Task: estimate the r2SCAN+rVV10 result for the Cu2ZnSnSe4(100)/BaSnO3(100) interface.
Answer: work of separation 0.492 J/m², shortest distance across 1.84 Å and interface dipole 0.710 eV

Q: What does r2SCAN+rVV10 give for the ZrOS(110)/GaAs(110) interface?
A: The work of separation is 1.22 J/m², the shortest distance across is 2.42 Å and the interface dipole is -0.164 eV.